Calculated properties

- trigonal SnMgSeTe in P3m1, No. 156: PET-MAD-S 1.6 (machine-learned potential) lowest optical phonon at the zone centre (negative if imaginary) 51.10 cm⁻¹